| crystal | system | method | remark | average energy of the majority-spin V d states in the valence band relative to the VB edge [eV] | bottom of the majority-spin V d level in the valence band (above the valence band edge) [eV] | maximum energy of the majority-spin V d level in the valence band, relative to the valence band maximum [eV] | filling of the majority-spin V d level in the valence band [%] | share on V of the majority-spin V d level in the valence band [%] |
|---|---|---|---|---|---|---|---|---|
| V-doped Si (Fd-3m, 7.7×10²⁰ cm⁻³, 1.56 at.% substitutional V) | periodic array of neutral dopants, at the undoped r2SCAN lattice, no spin-orbit coupling | DFT (r2SCAN) | not checked against measurements; its carriers are neither clearly free nor bound; the valence band edge is ill-defined | -0.48 | -1.36 | -0.16 | 99 | 58 |